When CuO (space group C2/c) is calculated with r2SCAN+U, the calculated band-gap energy is 1.49 eV. We ran evGW0 on Pt$_2$HfS$_6$ (space group P$\bar{3}$1m, no. 162) and found that its calculated band-gap energy is 2.14 eV. When Cd$_2$Zn$_3$InGa$_4$As$_5$S$_5$ (space group Pmm2, no. 25) is calculated with an optimally tuned hybrid with spin-orbit coupling, the calculated band-gap energy is 1.25 eV. We ran DFT-HSE06 on MoSi2-type FeAl2 (space group I4/mmm) and found that its calculated band-gap energy is 0.00 eV. We ran DFT-r2SCAN on AlAsO$_4$ (space group P$\bar{1}$, no. 2) and found that its calculated band-gap energy is 3.20 eV. We ran DD-RSH-CAM with spin-orbit coupling on Li$_2$Cd$_3$Te$_4$ (space group P$\bar{4}$3m, no. 215) and found that its calculated band-gap energy is 2.27 eV. We ran DFT-HSE06 on Ba$_2$BiIrO$_6$ (space group C2/m, no. 12) and found that its calculated band-gap energy is 1.18 eV. When Zr$_6$Pt$_2$Pb (space group I4/mcm, no. 140) is calculated with DFT-PBEsol, the calculated band-gap energy is 0.00 eV. We ran DFT-HSE06 on CuHgZnAlS$_4$ (space group I$\bar{4}$, no. 82) and found that its calculated band-gap energy is 2.15 eV. We ran rev-vdW-DF2 on rocksalt SnS and found that its calculated band-gap energy is 0.00 eV. Experimentally, SnS (orthorhombic, Pnma) has a band gap of 1.09 eV (300 K, direct). We ran DFT-HSE06 on Ba$_2$SrTeO$_6$ (space group C2/m, no. 12) and found that its calculated band-gap energy is 5.35 eV. We ran DFT-HSE06 on MgIn$_2$Se$_2$S$_2$ (space group P2/m, no. 10) and found that its calculated band-gap energy is 0.12 eV. When NiMn(BO$_3$)$_2$ (space group R$\bar{3}$, no. 148) is calculated with r2SCAN+U, the calculated band-gap energy is 2.15 eV. When (NO)(PF$_6$) (space group R3, no. 146) is calculated with DFT-HSE06, the calculated band-gap energy is 4.28 eV. We ran DFT-HSE06 on V$_2$Os$_6$C (space group P$\bar{3}$m1, no. 164) and found that its calculated band-gap energy is 0.00 eV. We ran G0W0 with spin-orbit coupling on Ga$_4$SnSb$_2$Se (space group I$\bar{4}$2m, no. 121) and found that its calculated band-gap energy is 0.49 eV.